When Mg3ZnO4 (space group I4/mmm, no. 139) is calculated with r2SCAN, the effective hole mass m_h* along the direction of largest mass is 50 m_0, the hole density-of-states effective mass is 3.21 m_0, the energy separation between the highest and second-highest valence bands at the VBM k-point is 0.78 eV and the closest approach in energy of the top valence band to the next lower band around the VBM is 0.70 eV.